DFT (r2SCAN) run on Hf4TiRh5 [P4/mmm, #123] finished: product of resistivity and electron mean free path along the least favourable axis = 17.1 ×10⁻¹⁶ Ω m²
DFT (r2SCAN) run on Zr4CN [I4_1md, #109] finished: product of resistivity and electron mean free path along the least favourable axis = 17.5 ×10⁻¹⁶ Ω m²
DFT (r2SCAN) run on Sc2GaAlC [P4/mmm, #123] finished: product of resistivity and electron mean free path along the least favourable axis = 53.2 ×10⁻¹⁶ Ω m²
DFT (r2SCAN) run on Hf3Co4Si4 [Immm, #71] finished: product of resistivity and electron mean free path along the least favourable axis = 46.2 ×10⁻¹⁶ Ω m², spin polarisation of the current = 15 %
DFT (r2SCAN) run on Ti4RuBi2 [I4/mcm, #140] finished: product of resistivity and electron mean free path along the least favourable axis = 111 ×10⁻¹⁶ Ω m², spin polarisation of the current = 97 %
r2SCAN+rVV10 run on Ca4YSe5 [I4/mmm, #139] finished: product of resistivity and electron mean free path along the least favourable axis = 296 ×10⁻¹⁶ Ω m²
r2SCAN+rVV10 run on VBi [Pmma, #51] finished: product of resistivity and electron mean free path along the least favourable axis = 70.9 ×10⁻¹⁶ Ω m², spin polarisation of the current = -23 %
DFT (r2SCAN) run on Sc6Ge2AsS3 [C2/m, #12] finished: product of resistivity and electron mean free path along the least favourable axis = 34.4 ×10⁻¹⁶ Ω m²
DFT (r2SCAN) run on HfNb5C4 [C2/m] finished: product of resistivity and electron mean free path along the least favourable axis = 32.6 ×10⁻¹⁶ Ω m²
DFT (r2SCAN) run on Ba8RhPd3 [C222] finished: product of resistivity and electron mean free path along the least favourable axis = 60.8 ×10⁻¹⁶ Ω m²
DFT (r2SCAN) run on Ni2Al [Pnma] finished: product of resistivity and electron mean free path along the least favourable axis = 9.42 ×10⁻¹⁶ Ω m²
DFT (r2SCAN) run on Hf4BiAsP2 [P-6m2, #187] finished: product of resistivity and electron mean free path along the least favourable axis = 66.6 ×10⁻¹⁶ Ω m²
DFT (r2SCAN) run on Ti3Ni2Pd [P4/mmm, #123] finished: product of resistivity and electron mean free path along the least favourable axis = 76.3 ×10⁻¹⁶ Ω m²
r2SCAN+rVV10 run on BaBi3Sb [P-1, #2] finished: product of resistivity and electron mean free path along the least favourable axis = 61.8 ×10⁻¹⁶ Ω m²
DFT (r2SCAN) run on SrMg2Pt4Ge4 [I-42m, #121] finished: product of resistivity and electron mean free path along the least favourable axis = 27.9 ×10⁻¹⁶ Ω m²
DFT (r2SCAN) run on Pt3Al2 [P-3m1, #164] finished: product of resistivity and electron mean free path along the least favourable axis = 10.4 ×10⁻¹⁶ Ω m²
r2SCAN+rVV10 run on Y6IrTe2 [P-62m] finished: product of resistivity and electron mean free path along the least favourable axis = 56.2 ×10⁻¹⁶ Ω m², spin polarisation of the current = 13 %
DFT (r2SCAN) run on Ag3ScSb3Se8 [R-3m, #166] finished: product of resistivity and electron mean free path along the least favourable axis = 42.6 ×10⁻¹⁶ Ω m²
DFT (r2SCAN) run on LaY2HfN4 [P2/m, #10] finished: product of resistivity and electron mean free path along the least favourable axis = 21.6 ×10⁻¹⁶ Ω m²
DFT (r2SCAN) run on CoU2S5 [C2/c, #15] finished: product of resistivity and electron mean free path along the least favourable axis = 206 ×10⁻¹⁶ Ω m², spin polarisation of the current = 100 %
DFT (r2SCAN) run on CrCu5Ga2 [P4/mmm, #123] finished: product of resistivity and electron mean free path along the least favourable axis = 17.2 ×10⁻¹⁶ Ω m²
r2SCAN+rVV10 run on Ba2IrN [I-42d, #122] finished: product of resistivity and electron mean free path along the least favourable axis = 54.8 ×10⁻¹⁶ Ω m²
DFT (r2SCAN) run on TiAl3-type HfGa3 finished: product of resistivity and electron mean free path along the least favourable axis = 16.2 ×10⁻¹⁶ Ω m²
DFT (r2SCAN) run on Pd4PtCu3 [Immm] finished: product of resistivity and electron mean free path along the least favourable axis = 17.3 ×10⁻¹⁶ Ω m²
r2SCAN+rVV10 run on PdRhTe4 [P2/m] finished: product of resistivity and electron mean free path along the least favourable axis = 30.4 ×10⁻¹⁶ Ω m²
DFT (r2SCAN) run on Sc2NiAu [P4/mmm, #123] finished: product of resistivity and electron mean free path along the least favourable axis = 8.02 ×10⁻¹⁶ Ω m²
DFT (r2SCAN) run on Sr6Nb7O21 [R-3, #148] finished: product of resistivity and electron mean free path along the least favourable axis = 21.6 ×10⁻¹⁶ Ω m²
DFT (r2SCAN) run on YNi5P3 [Cmcm, #63] finished: product of resistivity and electron mean free path along the least favourable axis = 22.2 ×10⁻¹⁶ Ω m²
r2SCAN+U run on CaCu3V4O12 [R-3, #148] finished: product of resistivity and electron mean free path along the least favourable axis = 361 ×10⁻¹⁶ Ω m², spin polarisation of the current = 100 %
DFT (r2SCAN) run on Ca2ScIn3 [Cmmm, #65] finished: product of resistivity and electron mean free path along the least favourable axis = 25.1 ×10⁻¹⁶ Ω m²
DFT (r2SCAN) run on HfZrAuIn [P4mm, #99] finished: product of resistivity and electron mean free path along the least favourable axis = 22.0 ×10⁻¹⁶ Ω m²
DFT (r2SCAN) run on Sc6TeSe3 [P21/m] finished: product of resistivity and electron mean free path along the least favourable axis = 46.9 ×10⁻¹⁶ Ω m², spin polarisation of the current = 7 %